First-principles data

Calculations on Ba₂SnF₈ (space group C2/m) with DFT-r2SCAN yield an average distance between Ba and its 8 nearest neighbours of 2.694 Å.

With DFT-HSE06, we obtain for ordered Ba₀.₅Ca₀.₅S₂ (space group P2/c) an average distance between Ba and its 8 nearest neighbours of 3.180 Å.

With DFT-r2SCAN, we obtain for ordered Ba₀.₅Sr₀.₅RhCoAs₂ (space group C222) an average distance between Ba and its 8 nearest neighbours of 3.337 Å.

Calculations on ordered Ba₀.₂₅Sr₀.₇₅O₂ (space group Imm2) with DFT-PBEsol yield an average distance between Ba and its 8 nearest neighbours of 2.629 Å.